Simulation summary

[r2SCAN on r2SCAN+rVV10 geometries] ZnO(0001) (wurtzite, hydroxylated, 5.6 bridging OH/nm²), adsorbed product of the step OH* + EtOH → OEt* + H2O, surface coverage 0.92 nm⁻² (remark: the slab has an unscreened polarization field; the product may have lower forms): shift of the vacuum level by the adsorbate (relative to the adsorbate-free surface) = 0.14 eV
[r2SCAN on r2SCAN+rVV10 geometries] adsorbate-free hexagonal La2O3(0001), intact adsorbed MeOH, surface coverage 0.83 nm⁻² (remark: at best metastable, as a reacted form is lower): shift of the vacuum level by the adsorbate (relative to the adsorbate-free surface) = 0.01 eV
[r2SCAN on r2SCAN+rVV10 geometries] bixbyite In2O3 exposing an adsorbate-free (111) plane, reacted BCl3 (split into BCl2 (on O) and Cl (on In)), surface coverage 0.56 nm⁻² (remark: other products may be lower): shift of the vacuum level by the adsorbate (relative to the adsorbate-free surface) = 0.28 eV
[r2SCAN on r2SCAN+rVV10 geometries] bare, unpassivated (101) surface of the anatase polymorph of TiO2, intact adsorbed H2O2, surface coverage 0.86 nm⁻²: shift of the vacuum level by the adsorbate (relative to the adsorbate-free surface) = 0.15 eV
[r2SCAN on r2SCAN+rVV10 geometries] bare zinc-blende ZnS(110), intact adsorbed acetylacetone (enol), coverage 0.82 per nm²: shift of the vacuum level by the adsorbate (relative to the adsorbate-free surface) = -1.42 eV
[r2SCAN on r2SCAN+rVV10 geometries] Ge(100)-(2×1), with one H on each dimer atom, adsorbed product of the step Ge-H* + Ti(NMe2)4 → Ge-Ti(NMe2)3* + HNMe2, coverage 0.78 per nm² (remark: the product may have lower forms): shift of the vacuum level by the adsorbate (relative to the adsorbate-free surface) = -0.95 eV
[r2SCAN on r2SCAN+rVV10 geometries] (101) surface of α-cristobalite SiO2 with a single-silanol density of 4.9 nm⁻², adsorbed product of the step O-Ru(C5H5)* + O3 → O-Ru(C5H5O3)* (earlier: RuCp2 binds at O-H and loses Cp as CpH), surface coverage 0.61 nm⁻² (remark: the product may have lower forms): shift of the vacuum level by the adsorbate (relative to the adsorbate-free surface) = -0.13 eV
[r2SCAN on r2SCAN+rVV10 geometries] HfO2(001) (monoclinic, hydroxylated, bridging OH at 7.6 nm⁻²), reacted ClF3 (split into ClF2 (on Hf and O) and F (on Hf)), surface coverage 0.95 nm⁻² (remark: other products may be lower): shift of the vacuum level by the adsorbate (relative to the adsorbate-free surface) = -0.23 eV